DFT results

DFT-LDA predicts that a neutral silver vacancy (V_Ag) (site 1 of 3) in Ag₅F₆ [C2/m, no. 12] (33-atom host supercell, Ag-rich regime) (remark: doubtful: it includes the strain energy of another functional's geometry) has a defect formation energy of 0.60 eV.
DFT-LDA gives the neutral oxygen self-interstitial (Oᵢ) in In₂Y₆O [Fm3̄m, no. 225] (relative to the pure elements, supercell of 36 atoms) (remark: doubtful: it includes the strain energy of another functional's geometry) a defect formation energy of -7.07 eV.
MACE-MPA-0 (machine-learned potential) predicts that neutral antisite zinc on the germanium sublattice (Zn_Ge) in Zn₃Ba₄Ge [Pmm2, no. 25] (relative to the pure elements, supercell of 32 atoms) (remark: doubtful: it relaxed to a cell whose proportions differ from the given one's by over 8%) has a defect formation energy of 0.94 eV.
HSE06 hybrid DFT gives a neutral indium vacancy (V_In) in BiInPt₅ [P4/mmm, no. 123] (relative to the pure elements, supercell of 28 atoms) (remark: doubtful: it includes the strain energy of another functional's geometry) a defect formation energy of 3.22 eV.
DFT (PBEsol) predicts that the neutral phosphorus self-interstitial (Pᵢ) in In₂BPAs₂ [Imm2, no. 44] (relative to the pure elements, supercell of 30 atoms) has a defect formation energy of -1.13 eV.
DFT-LDA gives a neutral sulfur vacancy (V_S) in HfTi₂Ag₂S₆ [P3̄1m, no. 162] (relative to the pure elements, supercell of 33 atoms) (remark: doubtful: it includes the strain energy of another functional's geometry) a defect formation energy of 3.11 eV.
r2SCAN meta-GGA gives a neutral Ba vacancy in BaPdTe [P63/mmc] (24-atom cell, from the pure elements) a defect formation energy of 3.95 eV.
optB88-vdW predicts that a neutral interstitial hydrogen atom (Hᵢ) in Pd₃RhTe₆ [R3, no. 146] (relative to the pure elements, supercell of 30 atoms) (remark: doubtful: it includes the strain energy of another functional's geometry) has a defect formation energy of 0.64 eV.
HSE06 hybrid DFT predicts that a neutral tellurium vacancy (V_Te) (site 5 of 6) in HgCd₂Mg₃Te₆ [Cm, no. 8] (relative to the pure elements, supercell of 36 atoms) (remark: doubtful: it includes the strain energy of another functional's geometry) has a defect formation energy of 2.51 eV.
SevenNet-0 (machine-learned potential) predicts that a neutral rhodium vacancy (V_Rh) in Rh₂Mg₂Sr [I4/mmm, no. 139] (relative to the pure elements, supercell of 25 atoms) has a defect formation energy of 0.19 eV.
SevenNet-l3i5+D3(BJ) (machine-learned potential) predicts that a neutral As-on-Bi antisite (3-fold site) in Bi4As2S3 [P-3m1] (36-atom cell, from the pure elements) (remark: doubtful) has a defect formation energy of 0.71 eV.
HSE06 hybrid DFT predicts that a neutral germanium vacancy (V_Ge) (site 4 of 5) in Ge₅Si₅C₂ [P1, no. 1] (relative to the pure elements, supercell of 24 atoms) (remark: doubtful: it includes the strain energy of another functional's geometry) has a defect formation energy of 1.66 eV.
DFT (PBEsol) gives a neutral barium vacancy (V_Ba) in SrBaSiO₄ [P2₁/m, no. 11] (relative to the pure elements, supercell of 28 atoms) a defect formation energy of 9.21 eV.
PET-MAD-S 1.6 (machine-learned potential) gives a neutral Sb-on-Se antisite (site 1 of 4) in TlSbSe2 [P1] (32-atom cell, from the pure elements) a defect formation energy of 1.45 eV.
TM predicts that a neutral carbon vacancy (Vac_C) (site 3 of 3) in monoclinic V₆C₅ [C2/m, no. 12] (33-atom host supercell, C-rich regime) (remark: doubtful: it includes the strain energy of another functional's geometry) has a defect formation energy of 1.43 eV.
r2SCAN meta-GGA predicts that a neutral sulfur vacancy (V_S) (site 3 of 3) in Ca₆S₅ [C2/m, no. 12] (33-atom host supercell, S-rich regime) has a defect formation energy of 5.28 eV.